Computed values

monoclinic HfO2 (P21/c), C on O's site next to Zr on Hf's site, charge +3, spin 1/2, on the O site with 3 Hf at a mean 2.08 Å, about C1 symmetry, nucleus: Hf with 6 O at 2.03 to 2.28 Å and 1 C at 2.45 Å, 2.45 Å from the atom with the most spin by DD-PBE0 on HSE06 geometries (remark: the isotropic part lacks core polarization) => isotropic hyperfine coupling constant of ¹⁷⁷Hf 60.4 MHz, ¹⁷⁷Hf dipolar HFC A_dip (A∥ = A_iso + 2A_dip) 6.87 MHz